Computed values

With GW (G0W0@r²SCAN), we obtain for guanajuatite (bismuth(III) selenide) (ε_biax = -1.5% in the (001) plane) a calculated band gap Eg of 1.5 eV. As measured, unstrained Bi2Se3 (tetradymite, R-3m) has a band gap of 0.27 eV (298 K). With MACE-MPA-0 (machine-learned potential), we obtain for AlGaZr₆ [P6̄m2] (remark: without LO-TO splitting) a highest Γ-point phonon frequency of 223 cm-1. With DFT-r2SCAN, we obtain for AlCuSSe [C2/m] a directionally averaged hole effective mass (harmonic mean) of 0.643 mₑ. Calculations on Mg2IrZnO6 [R3] with DFT-r2SCAN yield an atomic volume of 10 Å^3/atom. With DFT-PBEsol, we obtain for SnAuCu [I4/mmm] a DOS near EF (about ±0.2 eV) of 0.295 states/eV per atom. Calculations on TaMoVO₆ [P4₂nm] with LAK (remark: not the ground state; doubtful) yield a calculated band gap Eg of 0.0 eV. Calculations on Mg₂SrTe₃ [P3̄m1] with PET-OMat-S (machine-learned potential) yield a C44 of 26.76 GPa, a Poisson's ratio νH in the Hill approximation of 0.253, a vL (polycrystal) of 3.920 km s⁻¹, an aggregate shear-wave velocity VS of 2.252 km s⁻¹ and a θD from the mean sound velocity of 239.2 K. Calculations on Mg₃Co₂Y [P6/mmm] with HSE03 yield a lowest q = 0 optical phonon frequency ν_opt (minus sign if imaginary) of 84.28 cm-1. With DFT-HSE06, we obtain for SiO₂ (silica) [P2₁/c] (ε_biax = -2.25% in the (100) plane) an average electron effective mass of 0.56 mₑ. In experiments on SiO2 (amorphous), the electron mass is 0.5 m_e (film, tunnelling effective mass, thermally grown thin oxide, Fowler-Nordheim tunnelling). With DFT-HSE06, we obtain for KScIn2Br6 [R3] (R3 order with 70% unlike pairs) (remark: doubtful: a label or description may not fit the structure that was computed) a calculated band gap Eg of 3.6 eV. Calculations on C₂₆H₁₆O₂ [P2₁/c] (pressurized to 1 GPa) with r²SCAN+D4 yield an average electron effective mass of 1.19 mₑ. With r²SCAN+D3(BJ), we obtain for TaSe5 [Cmcm] (+1% biaxial strain in the (100) plane) a d_max from Ta to its first coordination shell of 2.671 Å and a strain along the (100) plane normal of -0.386 %. With PET-OMat-S (machine-learned potential), we obtain for Hf₃SbN [Pm3̄m] (remark: without LO-TO splitting) a highest Γ-point phonon frequency of 458 cm-1. Calculations on NbP [Pnma] with PET-OMat-S (machine-learned potential) yield an isotropic shear modulus μ (Hill approximation) of 92.70 GPa, a Young's modulus E in the Hill approximation of 237.9 GPa, a Poisson's ratio νH in the Hill approximation of 0.283, a vL (polycrystal) of 6.763 km s⁻¹, an aggregate shear-wave velocity VS of 3.720 km s⁻¹ and a θD from the mean sound velocity of 496.7 K. Calculations on VTaO₄ [Pmc2₁] with DFT (LDA) yield a net spin moment of 0.3 μB per atom. Calculations on Mg4CdSnS6 [P2/m] with BLYP yield an atomic volume of 20 Å^3/atom. With CHGNet 0.3.0 (machine-learned potential), we obtain for CaV2O6 [P-31m] an atomic volume of 12 Å^3/atom. With DFT-PBEsol, we obtain for AgFe₂La₂ [Cmmm] a DOS near EF (about ±0.2 eV) of 0.885 states/eV per atom, a spin polarisation of the electronic states near the Fermi level of -21.25 % and a max. atomic spin moment ms of 0.917 μB. With TPSS, we obtain for VHfF₆ [Fm3̄m] a net spin moment of 0.4 μB per atom. Calculations on CrWSi₄C₆ [P3m1] with DFT-PBEsol yield an atomic volume of 11 Å^3/atom. With TPSS, we obtain for VCsCl₆ [F4̄3m] a calculated band gap Eg of 1.0 eV. Calculations on MgAu2SiSe4 [I-42m] with DFT-r2SCAN (remark: doubtful: the gap is so narrow that the bands may be inverted) yield an average electron effective mass of 0.05 mₑ. With DFT-HSE06, we obtain for GdLaGeN₂O₂ [P3m1] a max. atomic spin moment ms of 6.847 μB. Calculations on LaFe2Zn2C [P4/mmm] with r²SCAN+SOC yield a net spin moment of 0.7 μB per atom.